First-principles data

BF<sub>3</sub> on unpassivated, bare Ir(111) (molecular adsorbate, areal density 0.98 nm⁻²) was studied in r2SCAN+rVV10, where its adsorbate charge state from Bader charge analysis (net charge, electron gain negative) equals -0.06 e and its ΔWF on adsorption equals -0.08 eV.

Zr(CH3)Cp adsorbed on Si-terminated ZrSi2(021) (axes c < a < b) was studied in rev-vdW-DF2, where its sum of net atomic Bader charges over the adsorbate equals 0.53 e, its adsorption-induced work function shift Δφ for a surface area of 0.92 nm² per adsorbate equals -0.81 eV and its highest harmonic wavenumber of the adsorbate equals 3152 cm-1.